Computed values

Al2GaTa in I4/mmm, no. 139 by DFT (r2SCAN) -> calculated VBM–CBM gap 0.00 eV
cesium tetrabromogallate in Pnma, no. 62 by hybrid DFT (HSE06) -> calculated VBM–CBM gap 4.74 eV
MgKCsCl4 in P21/m, no. 11 by hybrid DFT (HSE06) -> calculated VBM–CBM gap 6.39 eV
Sn2ZnBeAs4 in I-42m, no. 121 by GW (G₀W₀@r2SCAN) -> calculated VBM–CBM gap 0.90 eV
Zr4YN6 in Cmcm, no. 63 by hybrid DFT (HSE06) -> calculated VBM–CBM gap 0.00 eV
NbAm3O6 in P21/c, no. 14 by hybrid DFT (HSE06) -> calculated VBM–CBM gap 1.04 eV
Cs2CaAg2(SCN)6·2H2O in P21/c, no. 14 by hybrid DFT (HSE06) -> calculated VBM–CBM gap 4.44 eV
C32H32CuN2O10 in P-1 by hybrid DFT (HSE06) -> calculated VBM–CBM gap 3.00 eV
ZnAu2Ba3 in Pnma, no. 62 by DFT (r2SCAN) -> calculated VBM–CBM gap 0.00 eV
C9H9Br3 in P-1, no. 2 by hybrid DFT (HSE06) -> calculated VBM–CBM gap 4.26 eV
Rb2HgPdF6 in Fm-3m by hybrid DFT (HSE06) -> calculated VBM–CBM gap 2.40 eV
Bi3YbSr2Na3 in Amm2, no. 38 by hybrid DFT (HSE06) -> calculated VBM–CBM gap 0.70 eV
K3MoOS4H in Pmn21, no. 31 by hybrid DFT (HSE06) -> calculated VBM–CBM gap 2.79 eV
C10H4ClMnO4S in P-1, no. 2 by hybrid DFT (HSE06) -> calculated VBM–CBM gap 3.18 eV
W6AlK5O22 in C2, no. 5 by hybrid DFT (HSE06) -> calculated VBM–CBM gap 5.17 eV
Cs2TlLaO4 in I-4 by r2SCAN+rVV10 -> calculated VBM–CBM gap 2.35 eV
AlGaSr2Se5 in Cmc21, no. 36 by hybrid DFT (HSE06) -> calculated VBM–CBM gap 2.27 eV
OsRuEuP2 in I-4m2, no. 119 by hybrid DFT (HSE06) -> calculated VBM–CBM gap 0.00 eV
NbRb2Cl5F in I4mm, no. 107 by r2SCAN+rVV10 -> calculated VBM–CBM gap 0.86 eV
Co2AsP in Pmn21 by hybrid DFT (HSE06) -> calculated VBM–CBM gap 0.00 eV
Y2MgCu16 in R3m by DFT (r2SCAN) -> calculated VBM–CBM gap 0.00 eV
CuEu2Ge4O12 in P-1, no. 2 by r2SCAN+U -> calculated VBM–CBM gap 0.54 eV
C6H16Cl2CuN8O2S2 in P21/c, no. 14 by hybrid DFT (HSE06) -> calculated VBM–CBM gap 2.66 eV
Pb2OsO6H in Cm, no. 8 by DFT (r2SCAN) -> calculated VBM–CBM gap 0.35 eV